According to MACE-MPA-0 (machine-learned potential), Pd7PtB4 (Cm) has a shear modulus (Hill average) of 49.23 GPa, a Young's modulus (Hill average) of 135.9 GPa, a highest zone-centre vibration of the computed cell of 612.1 cm⁻¹, an energy of mixing from Pd2B and Pt2B in the Pnnm structure of -12.99 meV/atom, a Poisson's ratio (Hill average) of 0.380 and a longitudinal speed of sound in a polycrystal of 4.962 km/s.

According to PET-OMAD-S (machine-learned potential), TaB4 (tantalum tetraboride) (P63/mmc) has a shear modulus (Hill average) of 152.9 GPa, a Young's modulus (Hill average) of 378.0 GPa, an elastic constant C11 of 399.1 GPa, an elastic constant C12 of 136.7 GPa, an elastic constant C13 of 91.82 GPa and an elastic constant C33 of 769.0 GPa.

At the MACE-MPA-0 (machine-learned potential) level, AgBi3O6 (P2/m) shows a shear modulus (Hill average) of 23.89 GPa, a Young's modulus (Hill average) of 65.22 GPa, a Poisson's ratio (Hill average) of 0.365, a longitudinal speed of sound in a polycrystal of 3.607 km/s, a transverse speed of sound in a polycrystal of 1.664 km/s and an elastic Debye temperature of 221.5 K.

At the PET-OMat-S (machine-learned potential) level, Sr2Cu2PAs (P-6m2) shows a shear modulus (Hill average) of 40.49 GPa, a Young's modulus (Hill average) of 99.21 GPa, an elastic constant C11 of 138.6 GPa, an elastic constant C12 of 32.65 GPa, an elastic constant C13 of 33.52 GPa and an elastic constant C33 of 81.08 GPa.